Simulation summary

When Ag4Zn2InGa [Cmmm] is calculated with PET-MAD-S 1.6 (machine-learned potential), the volume per atom is 17.1 Å³ per atom.